Calculations on a vacancy of Ga next to a vacancy of N in wurtzite GaN [P63mc] (in its lowest form at each charge) with DD-r2SCAN (remark: not checked against measurements) yield a P_min (q = 0), lowest principal value of the elastic dipole tensor P_ij (P > 0 for expansion) of 7.8 eV, a median of the three elastic dipole tensor eigenvalues for the defect with charge 0 (positive when the crystal tends to expand) of 10.8 eV and an elastic dipole tensor, max. principal value (q = 0, > 0 for expansion) of 11.8 eV.